DFT results

* W₂SeS₂Te (Cm), uniaxial [001] strain of +1%, laterally clamped: rVV10 (remark: without LO-TO splitting) top zone-centre optical mode 389 cm⁻¹
* AgInC₄N₄ (P4̄3m), external pressure of 1.5 GPa: GGA-PBEsol (remark: without LO-TO splitting) top zone-centre optical mode 2277 cm⁻¹
* In3Ga3Sb4As2 (P3m1): GGA-PBEsol (remark: without LO-TO splitting) top zone-centre optical mode 221 cm⁻¹
* RbSnAs (R3m): GGA-PBEsol (remark: without LO-TO splitting) top zone-centre optical mode 211 cm⁻¹
* PbMgSnTe₃ (Imm2): MACE-MPA-0 (machine-learned potential) (remark: without LO-TO splitting) top zone-centre optical mode 174 cm⁻¹
* La₄Zr (R3̄m), external pressure of 2 GPa: r²SCAN (remark: without LO-TO splitting) top zone-centre optical mode 124 cm⁻¹
* RhPdZnAl (P4mm): HISS (remark: without LO-TO splitting) top zone-centre optical mode 342 cm⁻¹
* Sn2PbSi (P3m1): GGA-PBEsol (remark: without LO-TO splitting) top zone-centre optical mode 405 cm⁻¹
* ScRhSi (P6̄2m): SevenNet-l3i5 (machine-learned potential) (remark: without LO-TO splitting) top zone-centre optical mode 346 cm⁻¹
* MgZn5Te6 (P3m1), +1.6% biaxial strain in the (10-10) plane: GGA-PBEsol (remark: without LO-TO splitting) top zone-centre optical mode 278 cm⁻¹
* Pb3SnS4 (Amm2): r2SCAN+rVV10 (remark: without LO-TO splitting) top zone-centre optical mode 265 cm⁻¹
* CaYC₄ (Cmmm): N12 (remark: without LO-TO splitting) top zone-centre optical mode 1829 cm⁻¹
* Ba₂IrZnO₆ (Fm3̄m), external pressure of 3 GPa: r²SCAN (remark: not the ground state; without LO-TO splitting) top zone-centre optical mode 750 cm⁻¹
* MgHg₃S₂Te₂ (Pm), (001) in-plane biaxial strain of +1.6%: GGA-PBEsol (remark: without LO-TO splitting) top zone-centre optical mode 341 cm⁻¹
* Ti3N (R-3c): r²SCAN (remark: without LO-TO splitting) top zone-centre optical mode 583 cm⁻¹
* Ti₄Zn (I4/mmm), (100) in-plane biaxial strain of +2.4%: r²SCAN (remark: without LO-TO splitting) top zone-centre optical mode 232 cm⁻¹